{"compound": "Hf3Se2", "space_group": "I4/mmm, #139", "method": "DFT-LDA", "near-Fermi-level density of states (DOS, window half-width ≈ 0.2 eV) [states/eV per atom]": 0.336, "polycrystalline shear modulus in the Voigt-Reuss-Hill approximation [GPa]": 56.56, "polycrystalline Young's modulus (Hill) [GPa]": 137.7, "stiffness matrix element C11 [GPa]": 210.1, "stiffness matrix element C12 [GPa]": 112.9, "stiffness matrix element C13 [GPa]": 41.71}
{"compound": "Ga4Zn3Y", "space_group": "P4/mmm, #123", "method": "r²SCAN-L", "near-Fermi-level density of states (DOS, window half-width ≈ 0.2 eV) [states/eV per atom]": 0.181}
{"compound": "Ce2TeH4", "space_group": "R-3m, #166", "method": "AM05", "near-Fermi-level density of states (DOS, window half-width ≈ 0.2 eV) [states/eV per atom]": 2.118, "spin polarization near the Fermi level [%]": 93.55, "maximum local spin moment [μ_B]": 0.885}
{"compound": "Zr4LiZn3", "space_group": "P4/mmm", "method": "r²SCAN", "near-Fermi-level density of states (DOS, window half-width ≈ 0.2 eV) [states/eV per atom]": 0.646}